Calculated properties

Y5Rh2Au (Fmmm, No. 69), In_Au defect, site fraction 1/4 by PET-OMAD-S (machine-learned potential) → substitution energy 0.44 eV